Simulation summary

Q: What does MACE-MPA-0 (machine-learned potential) give for Ni6BiSb (nickel bismuth antimonide) (Cmmm)?
A: The isotropic shear modulus μ (Hill approximation) is 48.20 GPa, the polycrystalline Young's modulus (Hill) is 130.2 GPa, the max. Γ phonon freq. (computed cell) is 215.0 1/cm, the Ni3Sb–Ni3Bi mixing energy (I4/mmm endmembers as reference) is 0.652 meV atom⁻¹, the Hill-averaged Poisson ratio is 0.350 and the longitudinal acoustic velocity (polycrystalline average) is 4.436 km/s.

Task: estimate the PET-OMAD-S (machine-learned potential) result for the Rh-Au compound RhAu3 (Pm-3m).
Answer: isotropic shear modulus μ (Hill approximation) 30.59 GPa, polycrystalline Young's modulus (Hill) 87.05 GPa, max. Γ phonon freq. (computed cell) 178.0 1/cm, ΔE_mix vs. Fm-3m Au and Fm-3m Rh 155.3 meV atom⁻¹, Hill-averaged Poisson ratio 0.423 and longitudinal acoustic velocity (polycrystalline average) 3.563 km/s

Q: What does PET-OMat-S (machine-learned potential) give for TaNaCs2Te2Se2 (C2)?
A: The isotropic shear modulus μ (Hill approximation) is 3.52 GPa, the polycrystalline Young's modulus (Hill) is 9.46 GPa, the max. Γ phonon freq. (computed cell) is 268.9 1/cm, the Cs2NaTaSe4–Cs2NaTaTe4 mixing energy (I-42m endmembers as reference) is -5.424 meV atom⁻¹, the Hill-averaged Poisson ratio is 0.346 and the longitudinal acoustic velocity (polycrystalline average) is 1.833 km/s.

Task: estimate the Stillinger-Weber (force field) result for ordered CdS0.25Te0.75 (Pmm2).
Answer: isotropic shear modulus μ (Hill approximation) 22.86 GPa, polycrystalline Young's modulus (Hill) 58.86 GPa, Hill-averaged Poisson ratio 0.287, longitudinal acoustic velocity (polycrystalline average) 3.664 km/s, polycrystalline transverse sound velocity 2.002 km/s and Debye temperature from elastic constants 210.6 K

Task: estimate the vdW-DF2 result for Ba2HFCl2 (P-4m2).
Answer: isotropic shear modulus μ (Hill approximation) 18.72 GPa, polycrystalline Young's modulus (Hill) 48.44 GPa, elastic stiffness coefficient c11 66.71 GPa, elastic stiffness coefficient c12 22.16 GPa and elastic stiffness coefficient c13 29.89 GPa

Q: What does DFT-LDA give for ordered Rb2Se0.5Te0.5 (R-3m)?
A: The isotropic shear modulus μ (Hill approximation) is 6.05 GPa, the polycrystalline Young's modulus (Hill) is 16.35 GPa, the elastic stiffness coefficient c11 is 26.22 GPa, the elastic stiffness coefficient c12 is 13.96 GPa and the elastic stiffness coefficient c13 is 15.07 GPa.

Q: What does MACE-MPA-0 (machine-learned potential) give for Ta3N2 (tantalum nitride) (R-3c)?
A: The isotropic shear modulus μ (Hill approximation) is 110.2 GPa, the polycrystalline Young's modulus (Hill) is 294.8 GPa, the elastic stiffness coefficient c11 is 472.3 GPa, the elastic stiffness coefficient c12 is 217.4 GPa, the elastic stiffness coefficient c13 is 236.6 GPa and the elastic stiffness coefficient c33 is 411.2 GPa.

Task: estimate the PET-OMAD-S (machine-learned potential) result for In7P2As5 (R3m).
Answer: isotropic shear modulus μ (Hill approximation) 26.59 GPa, polycrystalline Young's modulus (Hill) 68.77 GPa, elastic stiffness coefficient c11 97.42 GPa, elastic stiffness coefficient c12 37.38 GPa, elastic stiffness coefficient c13 31.06 GPa and elastic stiffness coefficient c33 104.9 GPa

Q: What does DFT (PBEsol) give for Ta2O5 (tantalum oxide) (Cmmm) (under 3 GPa)?
A: The isotropic shear modulus μ (Hill approximation) is 70.60 GPa, the polycrystalline Young's modulus (Hill) is 193.1 GPa, the Hill-averaged Poisson ratio is 0.368, the longitudinal acoustic velocity (polycrystalline average) is 6.629 km/s and the polycrystalline transverse sound velocity is 3.032 km/s.
In the lab, Ta2O5 (amorphous) shows a Young's modulus of 140 GPa (film). In the lab, Ta2O5 (phase not stated) shows a shear modulus of 58 GPa (effective C44 of textured sputtered film, surface acoustic waves), a Poisson's ratio of 0.29 (film), a longitudinal speed of sound of 4.8 km/s (textured sputtered film, surface acoustic waves) and a transverse speed of sound of 2.6 km/s (textured polycrystalline sputtered film).

Task: estimate the PET-MAD-S 1.6 (machine-learned potential) result for the K-Na-Cd-Sn compound KNaCdSn (F-43m).
Answer: isotropic shear modulus μ (Hill approximation) 13.55 GPa, polycrystalline Young's modulus (Hill) 34.49 GPa, elastic stiffness coefficient c11 45.69 GPa, elastic stiffness coefficient c12 15.09 GPa, elastic stiffness coefficient c44 12.50 GPa and Hill-averaged Poisson ratio 0.273

Q: What does SevenNet-0 (machine-learned potential) give for Hf4ZnInN2 (P-6m2)?
A: The isotropic shear modulus μ (Hill approximation) is 51.30 GPa, the polycrystalline Young's modulus (Hill) is 137.2 GPa, the elastic stiffness coefficient c11 is 225.0 GPa, the elastic stiffness coefficient c12 is 99.36 GPa, the elastic stiffness coefficient c13 is 110.8 GPa and the elastic stiffness coefficient c33 is 179.3 GPa.

Task: estimate the PET-OMAD-S (machine-learned potential) result for Cs2KInBr4 (cesium potassium indium bromide) (P2/m).
Answer: isotropic shear modulus μ (Hill approximation) 6.48 GPa, polycrystalline Young's modulus (Hill) 17.15 GPa, Hill-averaged Poisson ratio 0.322, longitudinal acoustic velocity (polycrystalline average) 2.543 km/s, polycrystalline transverse sound velocity 1.302 km/s and Debye temperature from elastic constants 126.8 K